According to DFT-HSE06, aluminum on the carbon site (Al_C) in silicon carbodiimide nitride [Aea2, no. 41] has a nearest-neighbor Al-N distance (charge state -3) of 1.72 Å and a magnitude of the Al displacement from its lattice site for defect charge -3 of 1.05 Å.